Calculations on a (010)-oriented surface of FePt3Ga (C2/c) (21.7 Å thick film) with GGA-PBEsol yield an E_vac − EF of 5.33 eV. With vdW-DF3-opt2, we obtain for a (110)-oriented surface of Sc5S2 (C2/c) (11.0 Å thick film) an E_vac − EF of 3.45 eV. With r²SCAN, we obtain for a (001)-oriented surface of ErTiSi (P4/nmm) (7.5 Å thick film) (remark: doubtful: the cell isn't fully relaxed) an E_vac − EF of 2.77 eV. Calculations on the (100) surface of Pd8AgZn2 (C2/m) (19.6 Å film) with HSE06 yield an E_vac − EF of 4.66 eV. With HSE06, we obtain for a (110)-oriented surface of YScAgCu (F-43m) (4.8 Å thick film) an E_vac − EF of 3.31 eV. With HSE06, we obtain for the (010) surface of CrGa2Sb2 (Ibam) (11.7 Å film) (remark: doubtful) an E_vac − EF of 4.49 eV. Calculations on a (001)-oriented surface of HfTi2Sb (Cmcm) (7.8 Å thick film) with MS1 yield an E_vac − EF of 3.93 eV. Calculations on the (110) surface of Ba2FeBiO6 (Fm-3m) (11.7 Å film) with GGA-PBEsol (remark: not the ground state) yield an E_vac − EF of 4.23 eV. Calculations on a (10-10)-oriented surface of HfMoAs (P-62m) (12.2 Å thick film) with r²SCAN+SOC yield an E_vac − EF of 3.99 eV. Calculations on the (11-20) surface of MgAu2AgAl2 (P-3m1) (9.0 Å film) with HSE06 yield an E_vac − EF of 4.60 eV. Calculations on the (101) surface of TaRu5Si4 (P4/mmm) (8.6 Å film) with GGA-PBEsol yield an E_vac − EF of 4.69 eV. With r²SCAN, we obtain for a (11-20)-oriented surface of Bi2AsSe (R-3m) (10.2 Å thick film) (remark: doubtful) an E_vac − EF of 4.20 eV. With r²SCAN+D3(BJ), we obtain for a 2D sheet of HfPtSe3Te (Cm) (2-layer) (remark: doubtful) an E_vac − EF of 4.76 eV. Calculations on a (100)-oriented surface of CaBe2Ge2-type ThCo2P2 (4.0 Å thick film) with GGA-PBEsol yield an E_vac − EF of 3.94 eV. With r²SCAN, we obtain for a (10-10) slab of TiCu2 (film thickness ~7 Å) an E_vac − EF of 4.85 eV. With r²SCAN, we obtain for a (110)-oriented surface of YSc2Al (P4mm) (9.4 Å thick film) an E_vac − EF of 3.13 eV. With EV93, we obtain for a (110)-oriented surface of Zr5Ru (P4/mmm) (4.6 Å thick film) an E_vac − EF of 3.39 eV. With r²SCAN+rVV10, we obtain for a (001)-oriented surface of WMo2O6 (P4_2/mnm) (16.2 Å thick film) an E_vac − EF of 3.79 eV. With r²SCAN, we obtain for the (100) surface of Mg2LaSnGe (I4mm) (13.2 Å film) an E_vac − EF of 3.64 eV. With GGA-PBEsol, we obtain for a (001) slab of Co5Ni2 (~11 Å thick ({210} of the parent cubic lattice), outermost Co replaced by Cu) an E_vac − EF of 4.55 eV. Calculations on the (0001) surface of Nb3C2 (R-3c) (15.0 Å film) with GGA-PBEsol yield an E_vac − EF of 4.78 eV. With r²SCAN, we obtain for a (001)-oriented surface of LiO2 (Pa-3) (12.0 Å thick film) an E_vac − EF of 5.42 eV. With vdW-DF-C09, we obtain for a sheet of V3CrSe8 (R-3m) (1 layer) an E_vac − EF of 5.37 eV. With HSEsol, we obtain for the (110) surface of YPtPdIn (F-43m) (11.8 Å film) an E_vac − EF of 3.67 eV.